First-principles data

* ordered Si0.5Ge0.5S2 (P2_1, No. 4): MS-PBEl (remark: doubtful: it includes the strain energy of another functional's geometry) formation energy -0.50 eV/atom